{"formula": "niobium phosphide", "sg": "No. 194", "xc": "r²SCAN+rVV10", "volume [Å³/atom]": 16.1}
{"formula": "MoReOs6", "sg": "P-6m2", "case": "(20-21) surface", "xc": "DFT-r2SCAN", "surface energy [J/m2]": 3.63}
{"formula": "bismuth niobate", "sg": "No. 9", "xc": "DFT-HSE06", "calculated band gap [eV]": 4.58, "experiment": "BiNbO4 (phase not stated): band gap = 2.6 eV"}
{"formula": "Fe5WSi", "sg": "No. 38", "xc": "DFT-r2SCAN", "formation energy [eV/atom]": -0.01}